Simulation summary

| Crystal | Space group | Method | Result |
|---|---|---|---|
| Cs2KLuI6 | #225 | HSE06 | calculated band gap Eg 4.55 eV |
| Fe2Co3Pt3 | #47 | r²SCAN | shortest Co–Pt distance 2.58 Å; shortest Fe–Co distance 2.58 Å |